Computed values

1. tetragonal Ba$_{2}$TiSnO$_{6}$ (P4/mmm), +2% biaxial strain in the (110) plane: DFT (r2SCAN) strain normal to the (110) plane -1.276 %
2. tetragonal Mg$_{7}$V (I4/mmm), -2.4% biaxial strain in the (110) plane: DFT (PBE) strain normal to the (110) plane 2.965 %
3. SnSi2 (I-4m2), -0.8% biaxial strain in the (110) plane: DFT (r2SCAN) strain normal to the (110) plane 0.642 %
4. tetragonal NaLaHf$_{2}$O$_{6}$ (I-42m), +1% biaxial strain in the (110) plane: DFT (r2SCAN) strain normal to the (110) plane -0.561 %
5. tetragonal Mn$_{2}$Co$_{2}$N (P4/mmm), -2% biaxial strain in the (110) plane: DFT (PBEsol) strain normal to the (110) plane 1.763 %
6. tetragonal CuZrWO$_{6}$ (P4$_{2}$nm), +1% biaxial strain in the (110) plane: DFT (PBEsol) strain normal to the (110) plane -0.852 %
7. Mg3FeTe4 (P-4m2), +2.4% biaxial strain in the (110) plane: DFT (LDA) strain normal to the (110) plane -3.507 %
8. tetragonal BaFe2As2 (I4/mmm), -0.75% biaxial strain in the (110) plane: DFT (PBE) (remark: doubtful) strain normal to the (110) plane 0.466 %